Task: estimate the r2SCAN result for Sr2GaTaO6 (strontium gallium tantalate) [C2/m, monoclinic].
Answer: pressure coefficient of the band gap dE_g/dP 16.6 meV/GPa, computed derivative of the band gap with respect to ln V -3.00 eV, computed dE_g^dir/d ln V -3.01 eV and bulk modulus 180 GPa

Q: What does r2SCAN+rVV10 give for C16H14MnN8 [P21/c, monoclinic]?
A: The pressure coefficient of the band gap dE_g/dP is -25.0 meV/GPa, the computed derivative of the band gap with respect to ln V is 0.24 eV, the computed dE_g^dir/d ln V is 0.24 eV, the normalized volume derivative of the magnetic moment, (V/M)(dM/dV) is -0.05 and the bulk modulus is 9.6 GPa.

Q: What does r2SCAN+rVV10 give for C10H24Mn2O14 [P-1, triclinic]?
A: The pressure coefficient of the band gap dE_g/dP is -186 meV/GPa, the computed derivative of the band gap with respect to ln V is 3.70 eV, the computed dE_g^dir/d ln V is 3.71 eV, the normalized volume derivative of the magnetic moment, (V/M)(dM/dV) is 0.01 and the bulk modulus is 19.9 GPa.

Task: estimate the r2SCAN+rVV10 result for BaSr3Bi2O [I4mm, tetragonal].
Answer: pressure coefficient of the band gap dE_g/dP -50.6 meV/GPa, computed derivative of the band gap with respect to ln V 1.91 eV, computed dE_g^dir/d ln V 1.91 eV and bulk modulus 37.7 GPa

Q: What does r2SCAN+U give for KBaMnO4 [Pnma, orthorhombic]?
A: The pressure coefficient of the band gap dE_g/dP is 10.7 meV/GPa, the computed derivative of the band gap with respect to ln V is -0.58 eV, the normalized volume derivative of the magnetic moment, (V/M)(dM/dV) is 0.10 and the bulk modulus is 53.7 GPa.

Q: What does r2SCAN give for K3TeO3F3 [R3, rhombohedral]?
A: The pressure coefficient of the band gap dE_g/dP is 83.4 meV/GPa, the computed derivative of the band gap with respect to ln V is -2.95 eV, the computed dE_g^dir/d ln V is -3.06 eV and the bulk modulus is 35.4 GPa.

Task: estimate the r2SCAN+rVV10 result for C34H28CaN2O8P2 [C2, monoclinic].
Answer: pressure coefficient of the band gap dE_g/dP -90.2 meV/GPa, computed derivative of the band gap with respect to ln V 1.25 eV, computed dE_g^dir/d ln V 0.29 eV and bulk modulus 13.9 GPa

Q: What does r2SCAN+rVV10 give for C3H10Cu2N14 [P-1]?
A: The pressure coefficient of the band gap dE_g/dP is -2.1 meV/GPa, the computed derivative of the band gap with respect to ln V is 0.04 eV, the computed dE_g^dir/d ln V is 0.02 eV, the normalized volume derivative of the magnetic moment, (V/M)(dM/dV) is 0.05 and the bulk modulus is 17.7 GPa.

Q: What does r2SCAN+U give for Co3(PO4)4 [P21/c]?
A: The pressure coefficient of the band gap dE_g/dP is -35.0 meV/GPa, the computed derivative of the band gap with respect to ln V is 0.96 eV, the computed dE_g^dir/d ln V is 1.30 eV, the normalized volume derivative of the magnetic moment, (V/M)(dM/dV) is 0.18 and the bulk modulus is 27.5 GPa.

Task: estimate the r2SCAN result for CuNbS2 [P63/mmc, hexagonal].
Answer: pressure coefficient of the band gap dE_g/dP -23.4 meV/GPa, computed derivative of the band gap with respect to ln V 2.32 eV, computed dE_g^dir/d ln V -0.10 eV and bulk modulus 99.3 GPa

Q: What does r2SCAN+U give for CoSnTeO6 [P-31c, trigonal]?
A: The pressure coefficient of the band gap dE_g/dP is 3.0 meV/GPa, the computed derivative of the band gap with respect to ln V is -0.39 eV, the computed dE_g^dir/d ln V is 0.48 eV, the normalized volume derivative of the magnetic moment, (V/M)(dM/dV) is 0.01 and the bulk modulus is 130 GPa.

Q: What does r2SCAN+rVV10 give for MgGaAlSe4 [I-4, tetragonal]?
A: The pressure coefficient of the band gap dE_g/dP is 47.8 meV/GPa, the computed derivative of the band gap with respect to ln V is -1.92 eV, the computed dE_g^dir/d ln V is -1.92 eV and the bulk modulus is 40.1 GPa.

Q: What does r2SCAN+U give for Ba2NiTe3O12 [R-3m]?
A: The pressure coefficient of the band gap dE_g/dP is 45.9 meV/GPa, the computed derivative of the band gap with respect to ln V is -4.26 eV, the computed dE_g^dir/d ln V is -4.26 eV, the normalized volume derivative of the magnetic moment, (V/M)(dM/dV) is -0.08 and the bulk modulus is 92.8 GPa.

Task: estimate the r2SCAN result for Ba2TaMoN5 [Cmc21, orthorhombic].
Answer: pressure coefficient of the band gap dE_g/dP 2.9 meV/GPa, computed derivative of the band gap with respect to ln V -0.26 eV, computed dE_g^dir/d ln V -0.73 eV and bulk modulus 88.9 GPa

Q: What does r2SCAN give for CuCrHfS4 [Cm, monoclinic]?
A: The pressure coefficient of the band gap dE_g/dP is -53.4 meV/GPa, the computed derivative of the band gap with respect to ln V is 3.51 eV, the computed dE_g^dir/d ln V is 2.88 eV, the normalized volume derivative of the magnetic moment, (V/M)(dM/dV) is 0.28 and the bulk modulus is 65.9 GPa.

Task: estimate the r2SCAN result for SrBi2HfO6 [R3, rhombohedral].
Answer: pressure coefficient of the band gap dE_g/dP -6.2 meV/GPa, computed derivative of the band gap with respect to ln V 0.37 eV, computed dE_g^dir/d ln V 1.08 eV and bulk modulus 59.6 GPa